Computed values

formula & space group & system & functional & result \\
\hline
molybdenum phosphide & #187 & under an applied pressure of 6 GPa & WC & density of electronic states g(E) within roughly 0.2 eV on either side of the Fermi level 0.367 states/eV per atom; Fermi-surface average of v_F 6.509 10⁵ m/s \\
ordered In₀.₂₅Al₀.₇₅P & #115 & in the unit cell of InGa₃P₄ & PBEsol & m_h* (harmonic average over directions) 0.309 mₑ \\
gamma-titanium aluminide & - & under an applied pressure of 6 GPa & PBEsol & relative volume variation -4.444 % \\
InAuAgSb & P3m1 & - & r2SCAN & formation energy -0.1 eV per atom \\